First-principles data

MoSeTe (P63mc), sheet, 3 layers by HSE06@PBE (remark: doubtful: the step to a band edge, which was taken from another method's bands, may not hold here) -> theoretical smallest direct gap 0.736 eV